DFT results

- orthorhombic MgSe₂ (Pnnm): DFT (r2SCAN) frequency of the lowest Γ-point optical mode (negative values denote imaginary frequencies) 55.38 cm-1, mean κ_lat (T = 300 K) 7.110 W/m-K, lattice thermal conductivity (κxx + κyy + κzz)/3 at 300 K with one isotope per element 7.474 W/m-K
- Cu2CdSiSSe3 (Cm), -0.8% uniaxial strain along [100]: hybrid DFT (HSE06) frequency of the lowest Γ-point optical mode (negative values denote imaginary frequencies) 52.06 cm-1
- trigonal PtSn₂S₅Se (P3m1): rVV10 frequency of the lowest Γ-point optical mode (negative values denote imaginary frequencies) 24.44 cm-1
- γ′-Ni3Al (Pm-3m), +3.6% biaxial strain in the (110) plane, other dimensions held: HISS frequency of the lowest Γ-point optical mode (negative values denote imaginary frequencies) 190.8 cm-1
- orthorhombic indium orthoniobate (InNbO₄) (Pnc2), +2.4% biaxial strain parallel to (001), zero out-of-plane strain: DFT (r2SCAN) frequency of the lowest Γ-point optical mode (negative values denote imaginary frequencies) 117.8 cm-1, average electronic part of the relative permittivity 4.876, static refractive index n(0) averaged over directions 2.208
- trigonal SnPbSi₂Te₆ (P312): r²SCAN+rVV10 frequency of the lowest Γ-point optical mode (negative values denote imaginary frequencies) 27.78 cm-1
- rhombohedral Ba₂BiNbO₆ (R3̄), +2% biaxial strain parallel to (0001), zero out-of-plane strain: r²SCAN+D3(BJ)-ATM frequency of the lowest Γ-point optical mode (negative values denote imaginary frequencies) -98.60 cm-1, average electronic part of the relative permittivity 5.487, static refractive index n(0) averaged over directions 2.342, optical anisotropy Δn (ne − no) -0.028
- Bi2OS2 (P4/nmm): vdW-DF-C09 frequency of the lowest Γ-point optical mode (negative values denote imaginary frequencies) 26.29 cm-1
- trigonal SrBeSbH (P3m1), -3% axial strain in the [0001] direction: SOGGA11 frequency of the lowest Γ-point optical mode (negative values denote imaginary frequencies) 118.3 cm-1
- tetragonal Ir₂GaAl (P4/mmm): vdW-DF-cx frequency of the lowest Γ-point optical mode (negative values denote imaginary frequencies) 90.00 cm-1
- C15 TiCo₂: DFT (LDA) frequency of the lowest Γ-point optical mode (negative values denote imaginary frequencies) -62.82 cm-1
- cubic BaWF₆ (Fm3̄m), -2% axial strain in the [001] direction: DFT (r2SCAN) frequency of the lowest Γ-point optical mode (negative values denote imaginary frequencies) -41.06 cm-1
- Mg2Zn2SSe3 (R3m), on the lattice of Cd2Zn2SSe3: DFT (r2SCAN) frequency of the lowest Γ-point optical mode (negative values denote imaginary frequencies) 45.24 cm-1
- cubic CaLa₂Se₄ (Fd3̄m): DFT (r2SCAN) frequency of the lowest Γ-point optical mode (negative values denote imaginary frequencies) 33.46 cm-1, average electronic part of the relative permittivity 4.974, static refractive index n(0) averaged over directions 2.230, optical anisotropy Δn (ne − no) 0.000
- CaCoSn (P4/nmm): SevenNet-l3i5 (machine-learned potential) frequency of the lowest Γ-point optical mode (negative values denote imaginary frequencies) 35.44 cm-1
- Al2SSe2 (Cc), -2% biaxial strain in the (010) plane: DFT (r2SCAN) frequency of the lowest Γ-point optical mode (negative values denote imaginary frequencies) 75.78 cm-1, average electronic part of the relative permittivity 5.088, static refractive index n(0) averaged over directions 2.256
- Cd2HgZnSe4 (Cm), +0.8% biaxial strain in the (001) plane: Stillinger-Weber (force field) frequency of the lowest Γ-point optical mode (negative values denote imaginary frequencies) 61.10 cm-1
- wurtzite SiGe (P6₃mc), 1 GPa: DFT-PBEsol frequency of the lowest Γ-point optical mode (negative values denote imaginary frequencies) 64.78 cm-1
- cubic Ti₃Si (Pm3̄n): hybrid DFT (HSE06) frequency of the lowest Γ-point optical mode (negative values denote imaginary frequencies) 127.1 cm-1
- tetragonal mercury(II) tungstate (HgWO₄) (I4₁/a): vdW-DF-cx frequency of the lowest Γ-point optical mode (negative values denote imaginary frequencies) 57.65 cm-1
- WMoNi2 (Pm): EAM (force field) frequency of the lowest Γ-point optical mode (negative values denote imaginary frequencies) 73.84 cm-1
- rhombohedral Ge₄Si (R3m): DFT (r2SCAN) frequency of the lowest Γ-point optical mode (negative values denote imaginary frequencies) 50.87 cm-1
- trigonal RuAu (P3̄m1): hybrid DFT (HSE06) frequency of the lowest Γ-point optical mode (negative values denote imaginary frequencies) 36.11 cm-1
- tetragonal tungstic oxide (WO₃) (P4/nmm): PET-OMat-S (machine-learned potential) frequency of the lowest Γ-point optical mode (negative values denote imaginary frequencies) -30.40 cm-1